Task: estimate the PBE0-D3(BJ)//ωB97X-D3(BJ) result for gaseous W(CO)5(N2) (name: pentacarbonyl(dinitrogen)tungsten) (remark: not checked against measurements).
Answer: vertical ionization energy 8.36 eV, adiabatic ionization energy 8.29 eV, vertical electron affinity 0.68 eV, adiabatic electron affinity (the anion is in loosely held pieces) 1.24 eV and anion vertical detachment energy (the anion is in loosely held pieces) 2.47 eV

Task: estimate the CCSD(T)//ωB97X-D3(BJ) result for gaseous NbMe2 (name: dimethylniobium) (remark: not checked against measurements).
Answer: vertical ionization energy 6.92 eV and adiabatic ionization energy 6.69 eV

Task: estimate the CCSD(T)//ωB97X-D3(BJ) result for gaseous GeF2(OH) (name: difluoro(hydroxo)germanium) (remark: not checked against measurements).
Answer: vertical ionization energy 10.48 eV, adiabatic ionization energy 9.14 eV, vertical electron affinity 2.51 eV, adiabatic electron affinity 3.34 eV and anion vertical detachment energy 4.21 eV

Q: What does r2SCAN-D4//ωB97X-D3(BJ) give for gaseous MoHCl3 (name: trichlorohydridomolybdenum) (remark: not checked against measurements)?
A: The vertical ionization energy is 8.86 eV, the adiabatic ionization energy is 8.75 eV, the vertical electron affinity is 1.58 eV, the adiabatic electron affinity is 2.28 eV and the anion vertical detachment energy is 2.87 eV.

Task: estimate the ωB97M-V//ωB97X-D3(BJ) result for gaseous AlH2(NMe2) (name: (dimethylamido)dihydridoaluminium).
Answer: vertical ionization energy 8.54 eV

Task: estimate the B2GP-PLYP-D3(BJ)//ωB97X-D3(BJ) result for gaseous Pd(allyl)(NH2) (name: (allyl)(amido)palladium) (remark: not checked against measurements).
Answer: vertical ionization energy 8.04 eV, adiabatic ionization energy 7.50 eV, vertical electron affinity 0.04 eV, adiabatic electron affinity 0.46 eV and anion vertical detachment energy 0.86 eV

Q: What does B2GP-PLYP-D3(BJ)//ωB97X-D3(BJ) give for gaseous Ir(acac)(C2H4) (name: (acetylacetonato)(ethylene)iridium) (remark: not checked against measurements)?
A: The vertical ionization energy is 7.05 eV, the adiabatic ionization energy is 6.96 eV, the vertical electron affinity is 0.64 eV, the adiabatic electron affinity is 1.17 eV and the anion vertical detachment energy is 1.92 eV.

Task: estimate the CCSD(T)//ωB97X-D3(BJ) result for gaseous Y(NH2) (name: amidoyttrium) (remark: not checked against measurements).
Answer: vertical ionization energy 6.18 eV and adiabatic ionization energy 6.16 eV

Q: What does r2SCAN-D4//ωB97X-D3(BJ) give for gaseous BBr3(SMe2) (name: tribromo(dimethyl sulfide)boron) (remark: not checked against measurements)?
A: The vertical ionization energy is 8.94 eV, the adiabatic electron affinity (the anion is in loosely held pieces) is 1.09 eV and the anion vertical detachment energy (the anion is in loosely held pieces) is 4.16 eV.

Q: What does r2SCAN-D4//ωB97X-D3(BJ) give for gaseous Rh(MeCp)(C4H6) (name: (butadiene)(methylcyclopentadienyl)rhodium) (remark: not checked against measurements)?
A: The vertical ionization energy is 7.02 eV and the adiabatic ionization energy is 6.56 eV.

Task: estimate the PBE0-D3(BJ)//ωB97X-D3(BJ) result for gaseous Ru(allyl)(CO)3 (name: (allyl)tricarbonylruthenium) (remark: not checked against measurements).
Answer: vertical ionization energy 7.42 eV, adiabatic ionization energy 6.80 eV, vertical electron affinity 1.53 eV, adiabatic electron affinity 2.03 eV and anion vertical detachment energy 2.65 eV

Q: What does r2SCAN-D4//ωB97X-D3(BJ) give for gaseous norbornadiene (name: bicyclo[2.2.1]hepta-2,5-diene) (remark: this method's mean absolute error is over its lab check's limit)?
A: The vertical ionization energy is 8.30 eV.

Task: estimate the CCSD(T)//ωB97X-D3(BJ) result for gaseous GeBrI2 (name: bromodiiodogermyl radical) (remark: not checked against measurements).
Answer: vertical ionization energy 8.39 eV, adiabatic ionization energy 7.70 eV and adiabatic electron affinity 3.80 eV

Task: estimate the CCSD(T)//ωB97X-D3(BJ) result for gaseous FeCl(CO) (name: carbonylchloroiron) (remark: not checked against measurements).
Answer: vertical ionization energy 8.79 eV, adiabatic ionization energy 8.10 eV, vertical electron affinity 1.42 eV, adiabatic electron affinity 1.66 eV and anion vertical detachment energy 1.75 eV

Task: estimate the r2SCAN-D4//ωB97X-D3(BJ) result for gaseous V(O)H3 (name: trihydridooxovanadium) (remark: not checked against measurements).
Answer: vertical ionization energy 11.71 eV, vertical electron affinity 1.57 eV, adiabatic electron affinity 2.14 eV and anion vertical detachment energy 2.42 eV

Q: What does CCSD(T)//ωB97X-D3(BJ) give for gaseous MoMeF2 (name: difluoro(methyl)molybdenum) (remark: not checked against measurements)?
A: The vertical ionization energy is 8.85 eV, the adiabatic ionization energy is 8.48 eV, the vertical electron affinity is 0.78 eV, the adiabatic electron affinity is 1.11 eV and the anion vertical detachment energy is 1.91 eV.